r2SCAN run on Sc2PtPd (Fm-3m), (110) surface, 6.9 Å film finished: mean nearest-neighbour distance = 2.760 Å, film thickness measured between the outermost atomic centers = 4.672 Å, minimum interatomic distance = 2.671 Å
HSE06+D3 run on Na2H6PtO6 (P-3), sheet, 2 layers finished: thickness d from the bottommost to the topmost atom = 8.295 Å, average interlayer spacing = 4.620 Å
LDA run on Li2BF5 (I41/amd), neutral B vacancy, 32-atom cell (remark: doubtful: the cell, or its vacuum, may be too small for this result) finished: total spin moment per cell = 1 μB, largest single-site spin moment (m_max) = 0.178 μB
PET-OMAD-S (machine-learned potential) run on Y₄PtIn₃(110) (P4/mmm), 7.5-Å-thick slab finished: surface energy per unit area = 0.92 J/m²
LDA run on Ti₄VGe₃ (I4/mcm) finished: N(E) within ~0.4 eV of EF = 0.905 states/eV per atom
PBEsol run on Ti2AlC (R3m), (11-20) surface, 6.1 Å film finished: N(E) within ~0.2 eV of EF = 0.831 states/eV per atom
HSE06 run on Al₅P₂As₂Sb (Cm) finished: formation energy per atom = -0.57 eV atom⁻¹
PET-OMAD-S (machine-learned potential) run on RuAl₆ (Cmcm), In incorporated on the Al sublattice (In_Al) (site 3 of 3), 1 in every 24 substituted finished: energy of substitution = 0.71 eV
PBEsol run on LuPo(110) (Fm3̄m), 13.0-Å-thick slab finished: surface energy per unit area = 0.56 J/m²
PET-OMat-S+D3(BJ) (machine-learned potential) run on CuBiS₂(101̄0) (R3̄m), 10.8-Å-thick slab finished: surface energy per unit area = 0.55 J/m²
BEEF-vdW run on LaW₁₇C₁₈ (R3m) finished: N(E) within ~0.4 eV of EF = 0.295 states/eV per atom
rVV10 run on MgNi₂Sb (Fm3̄m) finished: N(E) within ~0.2 eV of EF = 0.421 states/eV per atom, mean magnitude of the group velocity on the Fermi surface = 6.324 10⁵ m/s
PBEsol run on V₁₁Co(001) (Immm), 18.4-Å-thick slab finished: surface energy per unit area = 2.96 J/m²
PBEsol run on LaRh₃Ga₂ (P6/mmm), neutral La vacancy (V_La), cell size N_atoms = 36 finished: N(E) within ~0.4 eV of EF = 0.502 states/eV per atom
HSE12s run on Sr₂Au₂Al (Fdd2), neutral O interstitial defect (Oᵢ), cell size N_atoms = 30 finished: N(E) within ~0.4 eV of EF = 0.439 states/eV per atom
SevenNet-l3i5 (machine-learned potential) run on La₂Pt₂Ga₃Ge₃ (C2) finished: aggregate shear-wave velocity VS = 1.445 km s⁻¹, Debye temperature from elastic wave velocities = 177.6 K